DFT results

Calculations on a Cl interstitial defect (Clᵢ) in kotulskite (PdTe) with DFT-r2SCAN yield a binding energy of one added Cl atom of -1.21 eV, a volume that one added Cl atom takes up of 29.0 Å³ and a change of the cell's net moment with one Cl atom added of 0.00 μB.